Crystal & Symmetry & System & Functional & Remark & Result \\
\hline
Ca-Hf co-doped h-BN-like GaN (16.7% Ca, 16.7% Hf of cation sites), constrained to be planar & - & on a wurtzite-phase (0001) template at -2% epitaxial strain, single quasirandom Ga$_{32}$Ca$_8$Hf$_8$N$_{48}$ supercell & r2SCAN+rVV10 & - & ECN of N 3.0; mean bond length around N 1.907 Å \\
O at the Σ7(321)[$\bar{1}$11] symmetric tilt GB in fcc Ir & - & substitutional solute on the Ir site, 1.21 atoms nm⁻² & PBEsol + Landauer transport & the same calculation in r2SCAN missed its lab check on pure metals' clean boundaries; may not be converged & RA_doped − RA_clean 0.036 fΩ m²; area-specific resistance 0.760 fΩ m²; mean electron reflectance 60.5 %; ballistic Landauer conductance per unit area 0.7964 ×10¹⁵ S/m² \\
Mo/o-HfO$_2$/Mo stack in short circuit ((001)-oriented Pca2_1 film, (110)-oriented metal) & - & abrupt single-domain model, 8 cation planes across the film, bcc Mo lattice-matched to the film by strain, cubic fluorite as the polarization reference & LDA on r2SCAN+rVV10 geometries & not checked against measurements & normal component of the electric field within the film (negative if directed against the polarisation) 2.4 MV/cm \\
clean germanium (001) surface with a 2×1 reconstruction & - & reaction SiF4(g) → SiF3* + F* (dissociative adsorption; the two halves go to the two atoms of one dimer) at whichever two nearby dimer atoms give the lowest path (bare Ge and bare Ge), 2.56 nm² simulation cell & RPBE//r2SCAN+rVV10 & r2SCAN+rVV10 missed its lab check on barriers & surface reaction barrier from the adsorbed reactant, E$_{act}$ 0.87 eV; apparent barrier referenced to separated reactants 0.96 eV; E$_a$,rev 0.94 eV; overall kinetic barrier (largest cumulative energy climb between any state and a later one) 0.96 eV \\
Al2SbAs & P-4m2 & Ta on Al's site, an ordered alloy & HSE06 hybrid DFT & - & lower limit of the stable charge states 0.00 e \\
the reaction Si2H6* → 2 SiH3* on Ni/Si-terminated NiSi(111) precovered with 1.3 iPr-amd per nm² & - & 1.54 nm² cell, iPr-amd: N,N'-diisopropylacetamidinate & harmonic transition-state theory on r2SCAN+rVV10//rev-vdW-DF2 & the same calculation in rev-vdW-DF2 missed its lab check on clean surfaces' barriers & log10 of the reverse rate constant in s⁻¹ at 300 °C, per site at unit coverages -3.3 \\
near-interface Si dangling bond backed by three Si, SiO$_2$ on Si(001) & - & 0.7 Å into the Si from interface 2, total charge -1, reaction: Si-H + H in a bond of the channel → bare Si + H2 & HISS & one path at one site in one model; the bonds that change differ from those named; the same calculation in HSE06 missed its lab check & energy of the initial state relative to the neutral dangling bond alone, H2 in the gas and an electron at the conduction edge of Si -0.15 eV; energy of the transition state relative to the neutral dangling bond alone, H2 in the gas and an electron at the conduction edge of Si 0.87 eV; energy of the final state relative to the neutral dangling bond alone, H2 in the gas and an electron at the conduction edge of Si -0.23 eV \\
gallium phosphide (GaP) & - & nitrogen atom occupying a phosphorus lattice site complexed with a sulfur atom occupying a phosphorus lattice site, charge 0, spin 1/2, about Cs symmetry, nucleus: Ga with 3 P at 2.34 to 2.35 Å and 1 S at 2.40 Å, 4.31 Å from the atom with the most spin & PBEsol on HSE06 geometries & this charge is never the stable one; the isotropic part lacks core polarization & Fermi contact term for ⁶⁹Ga 194 MHz; Ga-69 dipolar hyperfine constant A$_{dip}$ (A∥ = A$_{iso}$ + 2A_dip) 6.75 MHz \\
Si$_3$H$_8$* dissociation to SiH$_3$SiH$_2$SiH$_2$* + H* on the (100) face of Ni-terminated δ-Ni$_2$Si, axes chosen so that b < a < c, carrying 5.7 Cl per nm² & - & periodic surface cell of 1.05 square nanometres & harmonic transition-state theory on RPBE//rev-vdW-DF2 & an adsorbed state may be short-lived; it may split as it lands & log₁₀ of the forward rate constant k$_f$ (s⁻¹) at 200 °C 2.4; log₁₀ of the forward rate constant k$_f$ (s⁻¹) at 300 °C 3.9; log₁₀ of the forward rate constant k$_f$ (s⁻¹) at 400 °C 5.0 \\
reaction Mo(CH2CHCH2)Cp(CO)2* + O* → MoCp(CO)2* + CH2CH(CH2)O* on Mo(321) & - & - & r2SCAN+rVV10//rev-vdW-DF2 & the same calculation in rev-vdW-DF2 missed its lab check; an adsorbate's ring lies on the surface, and has nearly left its metal; the path may rise further; the barrier may be far too high, as the path may not begin at the reactant's lowest pose; only an estimate, as no saddle converged & activation energy relative to the separately adsorbed reactants 1.93 eV \\
Ta$_2$AlC & P6$_3$/mmc & rhenium interstitial & r2SCAN meta-GGA & not checked against measurements & solution energy of Re relative to bulk Re 2.20 eV \\
amorphous In-Zn mixed oxide with a molar In-to-Zn ratio of 2:1 & - & O atom (bonded to 2 In and 2 Zn; 3.42 Å from the defect) at an O vacancy holding one H (charge +1; as H on metal; the missing O was bonded to 3 In; nearest metals In at 2.0 Å, In at 2.3 Å, In at 2.4 Å, In at 3.1 Å and In at 3.2 Å) & r2SCAN meta-GGA & not checked against measurements; a learned potential made the glass; the structure isn't a minimum in HSE06; without the cell's charged background, about 0.2 eV higher per unit of positive charge; with the core hole its sign may differ & ΔE$_B$(O 1s, initial state) with respect to the pristine-film O average 0.70 eV; defect-induced initial-state shift in the O 1s binding energy of the same atom 0.07 eV \\
perovskite SrZrO3 with 1 Na for Sr and 1 F for O in 8 formula units & - & lowest arrangement found, stress-free, space group Pm, pseudocubic axes a ≤ b ≤ c & DFT-LDA & not checked against measurements & a-axis length 4.046 Å; lattice constant b 4.050 Å; c lattice parameter 4.054 Å; V$_f$.u. 66.43 Å3; average bond angle at the anions bridging octahedra 153.8 °; max. cell-angle deviation from 90° 0.6 ° \\
zinc-blende ZnSe & F-43m & vacancy of Zn next to interstitial H, charge -1, atom: Zn with 4 Se at 2.40 to 2.49 Å, 3.9 Å from the defect & r2SCAN ΔSCF & such values missed their lab check, which had only other elements & Zn 2p XPS chemical shift relative to the defect-free host -0.51 eV; initial-state Zn 2p binding-energy shift with respect to the pristine crystal -0.52 eV; screening contribution to the Zn 2p binding-energy shift with respect to the pristine crystal 0.01 eV \\
protolytic elimination of HI from Ta(OH)$_3$I$_2$ + H$_2$O to form Ta(OH)$_4$I in the gas phase & - & - & PBE0-D3(BJ)//ωB97X-D3(BJ) & the same calculation in ωB97M-V missed its lab check on transition metals' reaction enthalpies & 298 K reaction enthalpy 0.8 kJ mol⁻¹ \\
monoclinic hafnium oxide & - & barium atom occupying a hafnium lattice site complexed with a nitrogen atom occupying an oxygen lattice site, charge +2, spin 1/2, on the O site with 3 Hf at a mean 2.08 Å, about C1 symmetry, nucleus: Hf with 7 O at 2.06 to 2.23 Å and 1 N at 2.67 Å, 2.67 Å from the atom with the most spin & r2SCAN on HSE06 geometries & - & Voronoi atomic spin population ρ 0.015 electrons \\